DFT results

Crystal & System & Method & Remark & Result \\
\hline
one F atom on free-standing pristine monolayer 1H-WSe2 & where it lands & RPBE-D3(0) on r2SCAN+rVV10 geometries & - & net spin moment 1 μB \\
O vacancy near the interface of amorphous HfO$_{2}$ on monolayer WS$_{2}$ & z = 4.3 Å into a-HfO$_{2}$ (z = 0 at interface 2), bonding neighbors: 4 Hf & HSE06+D3(BJ) & one site in one model & net spin moment (charge state +2) 0.00 μB; shortest distance across the vacancy, Hf-Hf (charge state +2) 3.41 Å \\
near-interface V_Ge at SiO$_{2}$/relaxed Si$_{0.25}$Ge$_{0.75}$(001) & depth in Si$_{0.25}$Ge$_{0.75}$ = 4.7 Å relative to interface 2, first-shell neighbours 3×Ge, 1×Si & DFT-HSE06 & one site in one model & net spin moment (charge state -4) 0.00 μB; shortest distance across the vacancy, Ge-Ge (charge state -4) 3.03 Å \\
an O vacancy with added N near the interface of amorphous HfO2 on amorphous SiO2 & 2.0 Å into the amorphous HfO2 from interface 1 & DFT-HSE06 & one site in one model; the passivant doesn't stay bonded at the defect; the defect moves or rebonds away from this site & net spin moment (charge state +5) 0.00 μB; length of the N atom's shortest bond, to O (charge state +5) 1.086 Å; intrinsic atomic orbital (IAO) charge of the N atom (charge state +5) 0.40 e \\
nitrogen vacancy near the a-Al$_{2}$O$_{3}$/a-Si$_{3}$N$_{4}$ interface & z = 1.2 Å into a-Si$_{3}$N$_{4}$ (z = 0 at interface 2), bonding neighbors: 3 Si & DFT-HSE06 & one site in one model; the defect moves or rebonds away from this site & net spin moment (charge state +1) 0.00 μB; shortest distance across the vacancy, Si-Si (charge state +1) 2.77 Å \\
Al_In with added F near the a-HfO$_{2}$/a-In$_{2}$O$_{3}$ interface & at a depth of 6.7 Å in amorphous In$_{2}$O$_{3}$ from interface 1 & DFT-HSE06 & one site in one model & net spin moment (charge state 0) 1 μB; largest Hirshfeld spin of one atom, on O (charge state 0) 0.66 μB \\
Zn interstitial near the amorphous HfO$_{2}$/amorphous InGaZn$_{4}$O$_{7}$ interface & 0.5 Å into the amorphous HfO2 from interface 2, bonded to 5 O at charge +2 & DFT-HSE06 & one site in one model & net spin moment (charge state +2) 0.00 μB; length of the Zn atom's shortest bond, to O (charge state +2) 1.966 Å; intrinsic atomic orbital (IAO) charge of the Zn atom (charge state +2) 1.52 e \\
single Rh impurity atom in glassy SiOₓ with x = 1.75 & charge 0 e, most stable site in each amorphous cell, cell-averaged & DFT-r2SCAN & the glass is a bond-switching model & net spin moment 1 μB \\
O interstitial near the SiO$_{2}$/4H-SiC(1-100) interface & within amorphous SiO$_{2}$, 0.1 Å off interface 2, attached to 3 Si in charge state q = +2, to 2 Si in charge state q = -2 & DFT-HSE06 & one site in one model; its rebonding leaves an atom further out short of a bond & net spin moment (charge state -1) 1 μB; length of the O atom's shortest bond, to Si (charge state -1) 1.583 Å; intrinsic atomic orbital (IAO) charge of the O atom (charge state -1) -0.94 e; largest Hirshfeld spin of one atom, on C (charge state -1) 0.55 μB \\
V_Si-2H complex near the Si$_{3}$N$_{4}$/Si(001) interface & in the silicon, 1.2 Å away from interface 1 & DFT-HSE06 & one site in one model & net spin moment (charge state +1) 1 μB; largest Hirshfeld spin of one atom, on Si (charge state +1) 0.42 μB \\
V_As defect in the interface region of Al$_{2}$O$_{3}$ on In$_{0.5}$Ga$_{0.5}$As(110) & 7.1 Å deep in In$_{0.5}$Ga$_{0.5}$As, measured from interface 1 (upper (110) face of In$_{0.5}$Ga$_{0.5}$As against Al$_{2}$O$_{3}$), 2 Ga + 2 In neighbours & DFT-HSE06 & one site in one model & net spin moment (charge state -1) 0.00 μB; shortest distance across the vacancy, Ga-In (charge state -1) 2.90 Å \\
H_i near the SiO$_{2}$/Si$_{0.5}$Ge$_{0.5}$(001) interface, Si$_{0.5}$Ge$_{0.5}$ strained to Si & depth 4.0 Å in Si$_{0.5}$Ge$_{0.5}$ (interface 2), 2-fold Si coordination for q = +1, 1-fold for q = -1 & DFT-HSE06 & one site in one model; its depth differs with its charge & net spin moment (charge state +1) 0.00 μB; length of the H atom's shortest bond, to Si (charge state +1) 1.582 Å; intrinsic atomic orbital (IAO) charge of the H atom (charge state +1) -0.19 e \\
one F atom on free-standing monolayer h-BN with a 21.8° tilt grain boundary of pentagons and heptagons containing N–N bonds & TS geometry for translocation, relaxed defect not the same on both sides, one termed the upper side & r2SCAN+rVV10 & bonds of the sheet break open & net spin moment 1 μB \\
B on Si's site near the interface of SiO2 on Si(001) (model 3) & z = 1.5 Å into a-SiO$_{2}$ (z = 0 at interface 2), bonding neighbors: 4 O & DFT-HSE06 & one site in one model & net spin moment (charge state -1) 0.00 μB; length of the B atom's shortest bond, to O (charge state -1) 1.473 Å; intrinsic atomic orbital (IAO) charge of the B atom (charge state -1) 0.66 e \\
a Ga vacancy near the interface of SiO2 on the polar faces of GaN & 5.9 Å into the GaN from interface 1, the Ga face, (0001), of GaN against SiO2, at a site bonded to 4 N & DFT-HSE06 & one site in one model & net spin moment (charge state -1) 2 μB; shortest distance across the vacancy, N-N (charge state -1) 3.46 Å; largest Hirshfeld spin of one atom, on N (charge state -1) 0.75 μB \\
C_Se + V_Se (same atomic plane) in a free-standing 2H-MoSe$_{2}$ ML & - & DFT-HSE06 & such sites, shapes and spins missed their lab check & net spin moment (charge +1) 1 μB; distance from the C atom to its nearest neighbour, Mo (charge +1) 1.97 Å; Bader charge of the C atom (charge +1) -0.94 e; net spin moment (charge 0) 0.0 μB; distance from the C atom to its nearest neighbour, Mo (charge 0) 2.00 Å; Bader charge of the C atom (charge 0) -0.93 e \\
an extra Mg atom in amorphous Si4O5N2 & charge 0, mean over cells & DFT-r2SCAN & a learned potential made the glass & net spin moment (at the transition state of migration) 0.0 μB; distance from Mg to its nearest atom (at the transition state of migration) 1.90 Å; strain energy of the glass (at the transition state of migration) 7.62 eV \\
O interstitial near the interfaces of Hf$_{0.5}$Zr$_{0.5}$O$_{2}$ on SiO$_{2}$ on Si(001) & 1.9 Å into the amorphous Hf0.5Zr0.5O2 from interface 3, the second interface of SiO2 with Hf0.5Zr0.5O2, bonded to 1 Hf + 1 O + 1 Zr at charge 0, bonded to 1 Hf + 1 Zr at charge -2 & DFT-HSE06 & one site in one model; the defect moves or rebonds away from this site; its depth differs with its charge & net spin moment (charge state -2) 0.00 μB; length of the O atom's shortest bond, to Hf (charge state -2) 1.955 Å; intrinsic atomic orbital (IAO) charge of the O atom (charge state -2) -0.72 e \\
S on Si's site near the interface of pseudomorphic Si0.75Ge0.25 on Si(001) & 2.1 Å into the Si from interface 1, at a site bonded to 4 Si & DFT-HSE06 & one site in one model & net spin moment (charge state +1) 1 μB; length of the S atom's shortest bond, to Si (charge state +1) 2.317 Å; intrinsic atomic orbital (IAO) charge of the S atom (charge state +1) -0.15 e; largest Hirshfeld spin of one atom, on Si (charge state +1) 0.39 μB \\
missing O atom with N added, near the boundary of amorphous HfO$_{2}$ on amorphous InGa$_{3}$Zn$_{2}$O$_{8}$ & at a depth of 1.4 Å in amorphous InGa$_{3}$Zn$_{2}$O$_{8}$ from interface 1 & DFT-HSE06 & one site in one model & net spin moment (charge state 0) 1 μB; length of the N atom's shortest bond, to Ga (charge state 0) 1.889 Å; intrinsic atomic orbital (IAO) charge of the N atom (charge state 0) -0.65 e; largest Hirshfeld spin of one atom, on N (charge state 0) 0.77 μB \\
O vacancy near the Al$_{2}$O$_{3}$/Ga-terminated GaAs(001) interface & 5.9 Å into the amorphous Al2O3 from interface 2, the lower cation-terminated (001) face of GaAs against Al2O3, at a site bonded to 3 Al & DFT-HSE06 & one site in one model & net spin moment (charge state +2) 0.00 μB; shortest distance across the vacancy, Al-Al (charge state +2) 2.93 Å \\
germanium dangling bond with two Ge neighbors and one O neighbor, near the interface between Ge(001) and SiO$_{2}$ & in the germanium, 0.6 Å away from interface 1 & DFT-HSE06 & one site in one model & net spin moment (charge state 0) 1 μB; length of the Ge atom's shortest bond, to O (charge state 0) 1.777 Å; intrinsic atomic orbital (IAO) charge of the Ge atom (charge state 0) 0.54 e; largest Hirshfeld spin of one atom, on Ge (charge state 0) 0.48 μB \\
one P atom on free-standing monolayer h-BN with a six-atom hole (one ring) & as landed & r2SCAN+rVV10 & - & net spin moment 1 μB \\
silicon vacancy (V_Si) near the interface of SiO$_{2}$ with (001)-oriented Si$_{0.75}$Ge$_{0.25}$ coherently strained to silicon & depth in Si$_{0.75}$Ge$_{0.25}$ = 5.0 Å relative to interface 1, first-shell neighbours 1×Ge, 3×Si & DFT-HSE06 & one site in one model & net spin moment (charge state 0) 0.00 μB; shortest distance across the vacancy, Si-Si (charge state 0) 2.55 Å \\
O on N's site with added H near the interface of Al2SiO5 on GaN(0001) & distance from interface 1 4.1 Å, within GaN, (0001) Ga-face in contact with Al$_{2}$SiO$_{5}$ & DFT-HSE06 & one site in one model & net spin moment (charge state 0) 0.00 μB \\
an adatom of Al on the Se face on free-standing monolayer WSSe (Janus 2H) & - & DFT-HSE06 & such sites, shapes and spins missed their lab check & net spin moment (charge +1) 0.0 μB; distance from the Al atom to its nearest neighbour, Se (charge +1) 2.76 Å; height of the Al atom above the sheet's outer atomic plane (charge +1) 2.00 Å; Bader charge of the Al atom (charge +1) 0.88 e; net spin moment (charge 0) 1 μB; distance from the Al atom to its nearest neighbour, Se (charge 0) 2.73 Å \\
In-for-As substitution near the interface of HfO$_{2}$ with In-terminated InAs(001) & 5.0 Å into the InAs from interface 2, the lower cation-terminated (001) face of InAs against HfO2, at a site bonded to 4 In & DFT-HSE06 & one site in one model & net spin moment (charge state +3) 1 μB; length of the In atom's shortest bond, to As (charge state +3) 2.775 Å; intrinsic atomic orbital (IAO) charge of the In atom (charge state +3) 0.15 e; largest Hirshfeld spin of one atom, on In (charge state +3) 0.21 μB \\
Al-site Zr near the a-ZrO$_{2}$/a-Al$_{2}$O$_{3}$ interface & z = 0.8 Å into a-Al$_{2}$O$_{3}$ (z = 0 at interface 1), bonding neighbors: 5 O & DFT-HSE06 & one site in one model & net spin moment (charge state 0) 1 μB; length of the Zr atom's shortest bond, to O (charge state 0) 1.959 Å; intrinsic atomic orbital (IAO) charge of the Zr atom (charge state 0) 1.42 e; largest Hirshfeld spin of one atom, on Zr (charge state 0) 0.46 μB \\
P on Si's site with added H near the interface of HfO2/SiO2 on Si(001) & 3.1 Å into the silicon from its upper (001) interface with SiO$_{2}$ (interface 1) & DFT-HSE06 & one site in one model & net spin moment (charge state +1) 1 μB; largest Hirshfeld spin of one atom, on P (charge state +1) 0.31 μB \\
H_i in the interfacial region of GeO$_{2}$ on Ge(111) & within amorphous GeO$_{2}$, 5.8 Å off interface 1, attached to 1 O in charge state q = +1, to 1 O in charge state q = -1 & DFT-HSE06 & one site in one model; the H stays a proton, with its electrons on the stack's own atoms & net spin moment (charge state 0) 1 μB; length of the H atom's shortest bond, to O (charge state 0) 0.974 Å; intrinsic atomic orbital (IAO) charge of the H atom (charge state 0) 0.40 e; largest Hirshfeld spin of one atom, on Ge (charge state 0) 0.51 μB \\
N on O's site with added F near the interface of amorphous SiO2 on amorphous InGaZnO4 & 6.5 Å into the amorphous InGaZnO4 from interface 1 & DFT-HSE06 & one site in one model & net spin moment (charge state +4) 0.00 μB \\